Calculated properties

| crystal | space group | system | theory | remark | m_Co at the fault-plane nearest site [μB] | magnetic moment of Co far from the fault [μB] |
|---|---|---|---|---|---|---|
| RuAl | Pm-3m | Co on Al's site at the top of the slip by [001] on (110) | DFT (r2SCAN) | this method probably overstates the magnetism | 2.31 | 2.13 |